Simulation summary

Crystal & Symmetry & System & observed & Theory & Remark & Ionization potential (IP) [eV] \\
\hline
ScInN2 & Pmmn & (010) surface, 9.1 Å film & - & PBE & - & 4.0 \\
anatase TiO2 & - & (110) surface, film thickness 9.3 Å & TiO2 (anatase, I41/amd): ionisation energy = 7.3 eV (valence band maximum relative to vacuum) & HSE06 & - & 7.7 \\
Hg3ZnSe2Te2 & Cm, No. 8 & (010) surface, film thickness 4.4 Å & - & PBEsol & - & 5.2 \\
PbCdTe2 & R3m & sheet, 1 layer & - & PBE+D3(BJ) & doubtful & 5.4 \\
CSi2 & Imm2 & (100) surface, 8.0 Å film & - & PBE & - & 5.2 \\
CuGaSSe & Cc & (010) surface, 7.8 Å film & - & PBE & - & 5.2 \\
Janus SnSSe & P3m1 & sheet, 1 layer & - & PBE+D3 & doubtful & 6.3 \\
ScSbSTe2 & - & 2D form & - & r2SCAN & doubtful & 4.2 \\
wurtzite AlAs & - & (10-10) surface, film thickness 3.5 Å & AlAs (F-43m): ionisation energy = 6 eV & r2SCAN & - & 5.9 \\
4H-CdI2 & P63mc, No. 186 & 2D form, 3L & - & PBEsol+D3(BJ) & - & 6.3 \\
BN & P-6m2 & sheet, 3 layers & - & HSE06@PBE & - & 6.6 \\
CuI & P3m1, No. 156 & 2D form, thickness 1 layer & CuI (F-43m): ionisation energy = 5.2 eV & r2SCAN+D3(BJ) & - & 4.9 \\
Ca3S2Se & P-6m2, No. 187 & (11-20) surface, film thickness 10.0 Å & - & r2SCAN & - & 4.6 \\
TiSnO4 & I-4m2 & (100) surface, 7.8 Å film & - & PBEsol+U & - & 7.1 \\
SnMgO2 & P21/m, No. 11 & (010) surface, film thickness 7.0 Å & - & PBE+D3(BJ) & - & 4.6 \\
ordered In0.5Ga0.5Se & Cm, No. 8 & 2D form, thickness 1 layer & - & LDA & doubtful & 5.5 \\
Al3GaTe2Se2 & - & 2D form & - & vdW-DF2 & doubtful & 5.2 \\
ordered TaAs0.5P0.5 & Imm2, No. 44 & (010) surface, film thickness 3.4 Å & - & r2SCAN & - & 4.9 \\
ordered SnSe1.25S0.75 & Cm, No. 8 & 2D form, 2L & - & HSE06@PBE & doubtful & 6.5 \\
ordered Sc0.5Al0.5N & C2/m, No. 12 & (010) surface, film thickness 4.5 Å & - & BLYP & - & 3.3 \\
Y2O3 & Pccn, No. 56 & (010) surface, film thickness 18.2 Å & - & PBE0@PBE & - & 5.5 \\
In2AlSb3 & P3m1, No. 156 & (11-20) surface, film thickness 9.1 Å & - & LDA & - & 4.8 \\
Cs2SeBr6 & Fm-3m, No. 225 & (111) surface, film thickness 18.5 Å & - & LDA & - & 6.3 \\
ZrPdSn & F-43m & (110) surface, 4.5 Å film & - & HSE06@PBE & - & 4.2 \\
In2SeS & R3m & sheet, 1 layer & - & PBE+D3(BJ) & doubtful & 6.3 \\
InAl2N3 & - & slab cut parallel to the (11-20) plane, about 10 Å thick, orientation given in the ordered crystal's axes, with yttrium in place of the outermost indium & - & PBE & - & 4.0 \\
BiSb3Se4Te2 & Pm & sheet, 2 layers & - & PBEsol+D3 & - & 5.2 \\
ordered PbS0.6Se0.4 & Immm, No. 71 & (010) surface, film thickness 9.2 Å & - & r2SCAN & - & 4.6 \\
ordered GaSe0.625S0.375 & - & 2D form & - & HSE03 & doubtful & 6.3 \\
Al3BiAsSb & P3m1 & (11-20) surface, 6.4 Å film & - & HSE06 & - & 5.3 \\
B3 AlSb & - & (110) surface, film thickness 11.0 Å & ionisation energy = 5.22 eV (single crystal, (110) face, 2e+17 carriers per cm³, 300 K, p-type, photoemission threshold) & HSE06@PBE & - & 5.2 \\
ordered AlP0.2As0.8 & Imm2, No. 44 & (100) surface, film thickness 8.0 Å & - & HSE06+D3(BJ) & - & 5.9 \\